Simulation summary

[r2SCAN] AlN (P63mc), cleavage through a sheet of Si on Al sites in the (10-10) plane, wurtzite structure, 1.62 Si per nm² or 1 per 4 primitive cells of the plane, neutral cell, cut between atomic planes 1.79 Å apart, with Al and N outermost on both sides: rigid separation energy (at a rigid opening of 2.2 Å) = 4.888 J/m², rigid separation energy (rigidly separated, far apart) = 5.254 J/m²
[r2SCAN] ruthenium dioxide (P42/mnm, no. 136), cleavage fracture on (100) planes, rutile phase, oxygen termination on both faces, cut through a 0.50 Å interlayer gap (remark: alternating moments, which are left out, would lower it): rigid separation energy (at a rigid opening of 1.4 Å) = 3.636 J/m², rigid separation energy (at a rigid opening of 1.9 Å) = 4.058 J/m², rigid separation energy (at a rigid opening of 2.6 Å) = 4.277 J/m², rigid separation energy (at a rigid opening of 3.6 Å) = 4.360 J/m², rigid separation energy (rigidly separated, far apart) = 4.373 J/m²
[r2SCAN] titanium nitride (Fm-3m, no. 225), cleavage fracture on a (100) plane decorated with Fe_Ti substitutional defects, 1 Fe per 4 primitive 2D cells (2.79 nm⁻²), neutral cell, cleavage plane between layers 2.12 Å apart, both faces expose Ti and N: rigid separation energy (at a rigid opening of 0.25 Å) = 0.459 J/m², rigid separation energy (at a rigid opening of 0.38 Å) = 0.853 J/m², rigid separation energy (at a rigid opening of 0.45 Å) = 1.071 J/m², rigid separation energy (at a rigid opening of 0.65 Å) = 1.649 J/m², rigid separation energy (at a rigid opening of 0.9 Å) = 2.227 J/m², rigid separation energy (at a rigid opening of 1.4 Å) = 2.893 J/m²
[r2SCAN] rhenium (P63/mmc, no. 194), cleavage fracture on (11-20) planes, bulk interplanar distance at the cut d = 1.38 Å (remark: in r2SCAN the structure is unstable, or nearly so, even before it's strained): rigid separation energy (at a rigid opening of 0.15 Å) = 0.208 J/m², rigid separation energy (at a rigid opening of 0.3 Å) = 0.688 J/m², rigid separation energy (at a rigid opening of 0.45 Å) = 1.303 J/m², rigid separation energy (at a rigid opening of 0.6 Å) = 1.972 J/m², rigid separation energy (at a rigid opening of 0.8 Å) = 2.844 J/m², rigid separation energy (at a rigid opening of 1.05 Å) = 3.799 J/m²
[r2SCAN] zirconia (P42/nmc, no. 137), cleavage fracture on (001) planes, tetragonal structure, cut between atomic planes 0.56 Å apart, O-terminated on both sides: rigid separation energy (at a rigid opening of 0.15 Å) = 0.124 J/m², rigid separation energy (at a rigid opening of 0.3 Å) = 0.415 J/m², rigid separation energy (at a rigid opening of 0.45 Å) = 0.773 J/m², rigid separation energy (at a rigid opening of 0.6 Å) = 1.138 J/m², rigid separation energy (at a rigid opening of 0.8 Å) = 1.580 J/m², rigid separation energy (at a rigid opening of 1.05 Å) = 2.022 J/m²
[r2SCAN] silicon nitride (P63/m, no. 176), (10-10) cleavage through a layer of interstitial H, β-Si3N4 structure, H areal density 9.06 nm⁻² (2 per primitive 2D cell), charge-neutral cell, cleaved at an interlayer spacing of 1.24 Å, both surfaces Si-terminated (remark: the guest affects this cut only indirectly): rigid separation energy (rigidly separated, far apart) = 6.901 J/m²
[r2SCAN] rhodium (Fm-3m, no. 225), cleavage fracture on a (111) plane decorated with Au_Rh substitutional defects, Γ_Au = 4.0 nm⁻² (1 per 4 primitive 2D cells), cell charge q = 0, cleaved between atomic planes spaced by 2.19 Å (remark: r2SCAN probably overstates the clean faces' magnetism): rigid separation energy (rigidly separated, far apart) = 3.955 J/m²
[r²SCAN+rVV10] tungsten disulfide (P63/mmc, no. 194), cleavage fracture on (0001) planes, 2H phase, cleaved between atomic planes 3.12 Å apart, both surfaces S-terminated: rigid separation energy (at a rigid opening of 0.15 Å) = 0.008 J/m², rigid separation energy (at a rigid opening of 0.3 Å) = 0.026 J/m², rigid separation energy (at a rigid opening of 0.45 Å) = 0.051 J/m², rigid separation energy (at a rigid opening of 0.6 Å) = 0.078 J/m², rigid separation energy (at a rigid opening of 0.8 Å) = 0.114 J/m², rigid separation energy (at a rigid opening of 1.05 Å) = 0.156 J/m²
[r2SCAN] tantalum nitride (P-62m, no. 189), cleavage fracture on (11-20) planes, ε-phase, cut across an interplanar spacing of 1.58 Å, terminations N and Ta (remark: r2SCAN probably overstates the clean faces' magnetism): rigid separation energy (at a rigid opening of 0.15 Å) = 0.274 J/m², rigid separation energy (at a rigid opening of 0.3 Å) = 0.915 J/m², rigid separation energy (at a rigid opening of 0.45 Å) = 1.720 J/m², rigid separation energy (at a rigid opening of 0.5 Å) = 2.001 J/m², rigid separation energy (at a rigid opening of 0.6 Å) = 2.560 J/m², rigid separation energy (at a rigid opening of 0.8 Å) = 3.601 J/m²
[r2SCAN] dititanium nitride (P42/mnm, no. 136), cleavage fracture on (100) planes, anti-rutile-type structure, cut between atomic planes 0.46 Å apart, with Ti outermost on both sides (remark: r2SCAN probably overstates the clean faces' magnetism): rigid separation energy (at a rigid opening of 1.4 Å) = 3.970 J/m², rigid separation energy (at a rigid opening of 1.9 Å) = 4.703 J/m², rigid separation energy (at a rigid opening of 2.6 Å) = 5.392 J/m², rigid separation energy (at a rigid opening of 3.6 Å) = 6.031 J/m², rigid separation energy (rigidly separated, far apart) = 6.475 J/m²
[r2SCAN] molybdenum (Im-3m, no. 229), cleavage fracture on a (100) plane decorated with Fe_Mo substitutional defects, Γ_Fe = 2.52 nm⁻² (1 per 4 primitive 2D cells), cell charge q = 0, cleaved between atomic planes spaced by 1.58 Å (remark: r2SCAN probably overstates the clean faces' magnetism): rigid separation energy (at a rigid opening of 0.25 Å) = 0.407 J/m², rigid separation energy (at a rigid opening of 0.45 Å) = 1.105 J/m², rigid separation energy (at a rigid opening of 0.65 Å) = 1.920 J/m², rigid separation energy (at a rigid opening of 0.9 Å) = 2.927 J/m², rigid separation energy (at a rigid opening of 1.4 Å) = 4.567 J/m², rigid separation energy (rigidly separated, far apart) = 7.153 J/m²